Computed values

Within r2SCAN, rhombohedral ScHf2Ta2N4 (space group R-3m, No. 166) is found to have a magnetic moment per atom of 0.00 μ_B/atom.
Within r2SCAN, hexagonal Rh7Ge (space group P-6m2, No. 187) is found to have a magnetic moment per atom of 0.00 μ_B/atom.
Within PBE, rhombohedral SrCeN2 (space group R-3m, No. 166) is found to have a magnetic moment per atom of 0.00 μ_B/atom.
Within r2SCAN, tetragonal Re4CoSi (space group I422, No. 97) is found to have a magnetic moment per atom of 0.00 μ_B/atom.